Relaxed structures from a DFT study of Hf on Y's site next to interstitial O in Y2O3 (Ia-3)

They can include metastable forms, forms that only their symmetry keeps from distorting, and reference structures, such as a clean host or a free molecule. Many lattices were held, and may come from another functional. Learned potentials proposed many of the starting structures, and made any amorphous part.

A supercell with the defect (1 Hf, 49 O and 31 Y atoms, charge -1), relaxed in r2SCAN:
81
Lattice="0 10.6089 0 0 0 -10.6089 -10.6089 0 0" pbc="T T T"
Y -10.597 0.003 -10.604
Y -5.305 0.037 -10.596
Y -2.689 2.321 -10.574
Y -10.576 5.319 -10.563
Y -7.947 8.283 -10.601
O -6.823 1.436 -9.554
O -3.884 3.946 -9.562
O -1.473 9.226 -9.563
O -9.036 6.629 -9.503
O -6.82 4.487 -9.28
O -4.242 6.824 -9.255
O -6.34 9.138 -9.251
O -1.037 1.51 -9.237
O -3.926 1.041 -9.101
O -9.481 3.873 -9.102
O -1.363 6.351 -9.107
O -9.225 9.541 -9.117
Y -10.555 7.909 -8.295
Y -5.451 2.775 -8.206
Y -3.003 5.301 -7.958
Y -7.592 10.596 -7.957
Y -2.314 10.6 -7.963
Hf -8.183 5.107 -7.789
Y -0.032 2.654 -7.592
Y -5.308 7.962 -7.637
O -6.8 6.46 -6.95
O -9.209 1.065 -6.826
O -6.839 3.886 -6.824
O -1.4 4.268 -6.796
O -3.898 9.53 -6.801
O -6.254 1.305 -6.716
O -4.129 3.766 -6.705
O -9.495 6.638 -6.746
O -0.997 9.063 -6.671
O -3.883 6.646 -6.37
O -1.489 1.355 -6.349
O -9.282 3.951 -6.338
O -6.799 9.205 -6.342
Y -5.478 5.137 -5.474
Y -7.843 2.397 -5.443
Y -10.583 0.017 -5.304
Y -2.657 2.982 -5.291
Y -0.052 5.309 -5.3
Y -7.97 7.609 -5.33
Y -2.665 8.265 -5.318
Y -5.293 10.571 -5.297
O -9.11 9.231 -4.267
O -3.799 1.356 -4.243
O -1.524 6.684 -4.238
O -6.846 3.898 -4.113
O -6.378 6.771 -4.001
O -9.571 1.516 -3.94
O -1.064 3.817 -3.904
O -4.228 9.087 -3.925
O -6.672 1.045 -3.847
O -3.965 4.246 -3.842
O -9.261 6.359 -3.819
O -1.369 9.567 -3.817
Y -5.312 2.652 -2.985
Y -0.004 7.965 -2.989
Y -8.294 0.034 -2.681
Y -7.63 5.319 -2.654
Y -2.338 5.292 -2.65
Y -2.985 10.606 -2.645
Y -0.002 2.652 -2.309
Y -5.315 7.959 -2.35
O -1.377 1.046 -1.483
O -9.248 4.273 -1.466
O -3.923 6.382 -1.521
O -6.677 9.586 -1.511
O -4.253 1.503 -1.369
O -6.335 3.812 -1.361
O -1.021 6.791 -1.362
O -9.559 9.117 -1.376
O -6.797 6.716 -1.098
O -9.114 1.392 -1.047
O -1.5 3.938 -1.007
O -3.815 9.241 -1.04
Y -7.956 3.041 -0.012
Y -5.313 5.344 -0.032
Y -2.642 7.627 -0.006

A supercell with the defect (1 Hf, 49 O and 31 Y atoms, charge -1), relaxed in HSE06:
81
Lattice="0 10.6089 0 0 0 -10.6089 -10.6089 0 0" pbc="T T T"
Y -10.597 0.004 -10.605
Y -5.302 0.037 -10.596
Y -2.689 2.317 -10.574
Y -10.577 5.324 -10.565
Y -7.948 8.291 -10.606
O -3.889 3.944 -9.556
O -1.469 9.226 -9.563
O -6.818 1.44 -9.549
O -9.058 6.65 -9.53
O -6.824 4.487 -9.278
O -4.243 6.822 -9.253
O -1.037 1.51 -9.237
O -6.343 9.142 -9.25
O -3.918 1.033 -9.11
O -9.48 3.88 -9.097
O -1.367 6.351 -9.11
O -9.224 9.546 -9.121
Y -10.555 7.909 -8.304
Y -5.454 2.776 -8.199
Y -3.005 5.3 -7.957
Y -7.59 10.597 -7.957
Y -2.309 10.598 -7.963
Hf -8.177 5.098 -7.78
Y -0.031 2.653 -7.589
Y -5.309 7.961 -7.634
O -6.799 6.455 -6.939
O -9.209 1.067 -6.823
O -6.838 3.885 -6.822
O -1.4 4.266 -6.794
O -3.899 9.53 -6.8
O -6.261 1.305 -6.713
O -4.13 3.769 -6.699
O -9.493 6.637 -6.749
O -1.004 9.064 -6.673
O -1.485 1.356 -6.351
O -3.886 6.648 -6.375
O -9.281 3.95 -6.339
O -6.796 9.203 -6.344
Y -5.476 5.136 -5.471
Y -7.839 2.397 -5.443
Y -10.583 0.016 -5.304
Y -2.656 2.985 -5.289
Y -0.05 5.309 -5.302
Y -7.968 7.606 -5.327
Y -2.665 8.269 -5.318
Y -5.294 10.572 -5.297
O -9.113 9.23 -4.269
O -3.801 1.356 -4.244
O -1.52 6.683 -4.242
O -6.84 3.9 -4.113
O -6.382 6.771 -3.995
O -9.575 1.506 -3.934
O -1.061 3.82 -3.906
O -4.23 9.088 -3.926
O -6.671 1.048 -3.849
O -3.959 4.238 -3.84
O -9.258 6.359 -3.822
O -1.371 9.563 -3.819
Y -5.311 2.652 -2.985
Y -0.004 7.964 -2.993
Y -8.297 0.034 -2.683
Y -7.625 5.319 -2.653
Y -2.332 5.293 -2.651
Y -2.987 10.606 -2.646
Y -0.002 2.652 -2.305
Y -5.313 7.958 -2.345
O -1.379 1.047 -1.481
O -9.246 4.27 -1.462
O -3.922 6.378 -1.517
O -6.676 9.584 -1.512
O -4.253 1.499 -1.37
O -6.338 3.814 -1.36
O -1.028 6.792 -1.365
O -9.559 9.122 -1.381
O -6.791 6.717 -1.097
O -9.116 1.393 -1.047
O -1.5 3.936 -1.012
O -3.816 9.239 -1.044
Y -7.956 3.045 -0.01
Y -5.314 5.343 -0.03
Y -2.643 7.623 -0.006

A supercell with the defect (1 Hf, 49 O and 31 Y atoms, charge -1), relaxed in PBEsol:
81
Lattice="0 10.6089 0 0 0 -10.6089 -10.6089 0 0" pbc="T T T"
Y -10.599 0.002 -10.606
Y -5.304 0.036 -10.594
Y -2.69 2.312 -10.573
Y -10.576 5.322 -10.566
Y -7.948 8.292 -10.606
O -3.888 3.942 -9.556
O -1.466 9.223 -9.562
O -6.815 1.438 -9.548
O -9.052 6.641 -9.518
O -6.815 4.476 -9.275
O -4.24 6.817 -9.253
O -1.039 1.502 -9.234
O -6.346 9.142 -9.249
O -3.918 1.031 -9.112
O -9.477 3.877 -9.103
O -1.365 6.352 -9.115
O -9.224 9.541 -9.125
Y -10.557 7.91 -8.306
Y -5.456 2.782 -8.204
Y -3.005 5.302 -7.958
Y -7.589 10.596 -7.957
Y -2.307 10.597 -7.963
Hf -8.186 5.102 -7.782
Y -0.032 2.652 -7.588
Y -5.306 7.962 -7.632
O -6.793 6.459 -6.94
O -9.208 1.07 -6.818
O -6.833 3.885 -6.814
O -1.399 4.267 -6.79
O -3.899 9.53 -6.794
O -6.264 1.308 -6.716
O -4.128 3.776 -6.703
O -9.488 6.635 -6.75
O -1.004 9.069 -6.675
O -1.484 1.358 -6.352
O -3.882 6.649 -6.377
O -9.28 3.948 -6.341
O -6.792 9.205 -6.345
Y -5.479 5.136 -5.476
Y -7.837 2.394 -5.444
Y -10.585 0.018 -5.303
Y -2.657 2.99 -5.289
Y -0.05 5.31 -5.3
Y -7.967 7.605 -5.328
Y -2.664 8.273 -5.317
Y -5.296 10.573 -5.296
O -9.118 9.229 -4.268
O -3.807 1.358 -4.242
O -1.516 6.685 -4.238
O -6.835 3.899 -4.112
O -6.384 6.77 -3.997
O -6.676 1.051 -3.852
O -9.579 1.503 -3.932
O -1.062 3.825 -3.905
O -4.228 9.093 -3.924
O -3.96 4.239 -3.844
O -9.258 6.361 -3.826
O -1.374 9.563 -3.823
Y -5.31 2.652 -2.988
Y -0.004 7.965 -2.997
Y -8.303 0.034 -2.683
Y -7.622 5.32 -2.655
Y -2.33 5.293 -2.649
Y -2.993 10.606 -2.646
Y -0.004 2.651 -2.301
Y -5.314 7.961 -2.341
O -1.383 1.047 -1.476
O -9.244 4.269 -1.463
O -3.921 6.383 -1.514
O -6.681 9.582 -1.506
O -4.253 1.496 -1.37
O -6.338 3.819 -1.362
O -1.027 6.787 -1.366
O -9.559 9.124 -1.382
O -6.788 6.716 -1.098
O -9.122 1.393 -1.048
O -1.495 3.935 -1.012
O -3.823 9.238 -1.044
Y -7.955 3.045 -0.012
Y -5.312 5.342 -0.031
Y -2.643 7.62 -0.007

A supercell with the defect (1 Hf, 49 O and 31 Y atoms, charge -1), relaxed in RPBE:
81
Lattice="0 10.6089 0 0 0 -10.6089 -10.6089 0 0" pbc="T T T"
Y -10.597 0.003 -10.603
Y -5.305 0.037 -10.597
Y -2.687 2.32 -10.574
Y -10.578 5.318 -10.565
Y -7.948 8.281 -10.601
O -6.828 1.432 -9.559
O -3.873 3.948 -9.568
O -1.48 9.23 -9.566
O -9.029 6.626 -9.506
O -6.815 4.492 -9.285
O -4.244 6.831 -9.258
O -6.338 9.131 -9.255
O -1.032 1.516 -9.241
O -3.929 1.036 -9.095
O -9.49 3.859 -9.112
O -1.36 6.347 -9.102
O -9.229 9.545 -9.111
Y -10.558 7.912 -8.295
Y -5.448 2.774 -8.211
Y -3.001 5.302 -7.959
Y -7.592 10.596 -7.956
Y -2.316 10.601 -7.963
Hf -8.188 5.113 -7.794
Y -0.034 2.653 -7.591
Y -5.304 7.965 -7.639
O -6.794 6.468 -6.957
O -9.213 1.058 -6.832
O -6.833 3.884 -6.821
O -1.396 4.276 -6.803
O -3.899 9.534 -6.806
O -6.247 1.307 -6.717
O -4.125 3.758 -6.705
O -9.505 6.654 -6.738
O -0.995 9.054 -6.667
O -3.874 6.643 -6.365
O -1.497 1.352 -6.344
O -9.283 3.948 -6.325
O -6.805 9.211 -6.336
Y -5.475 5.138 -5.473
Y -7.843 2.392 -5.441
Y -10.584 0.016 -5.304
Y -2.656 2.982 -5.288
Y -0.055 5.313 -5.298
Y -7.97 7.612 -5.327
Y -2.665 8.264 -5.318
Y -5.294 10.57 -5.294
O -9.105 9.235 -4.271
O -3.794 1.354 -4.247
O -1.532 6.681 -4.238
O -6.854 3.898 -4.11
O -6.372 6.779 -4.005
O -9.576 1.521 -3.943
O -1.06 3.812 -3.906
O -4.231 9.079 -3.928
O -6.671 1.04 -3.84
O -3.969 4.253 -3.837
O -9.263 6.356 -3.811
O -1.368 9.572 -3.81
Y -5.311 2.652 -2.985
Y -0.005 7.965 -2.988
Y -8.295 0.033 -2.68
Y -7.632 5.321 -2.654
Y -2.339 5.291 -2.649
Y -2.985 10.605 -2.645
Y -5.317 7.96 -2.351
Y -0.001 2.651 -2.31
O -1.375 1.041 -1.49
O -9.251 4.276 -1.475
O -3.924 6.381 -1.53
O -6.676 9.59 -1.518
O -4.257 1.509 -1.366
O -6.328 3.805 -1.359
O -1.018 6.798 -1.358
O -9.563 9.108 -1.372
O -6.802 6.714 -1.096
O -9.109 1.387 -1.042
O -1.506 3.941 -1.002
O -3.811 9.244 -1.036
Y -7.955 3.039 -0.015
Y -5.307 5.343 -0.037
Y -2.642 7.629 -0.007
